Computed values

crystal	case	functional	remark	transition level above valence band of Si (+1/0) [eV]
interstitial F defect in the near-interface region of model 2 of the SiO$_2$/Si(001) stack	1.3 Å into Si, measured from interface 1, 2 Si bonds (q = +1), 1 Si bonds (q = -1)	HISS	one site in one model; a metastable level in HSE06; includes a wider rearrangement of the stack; the defect moves or rebonds away from this site; the same calculation in HSE06 missed its lab check	0.84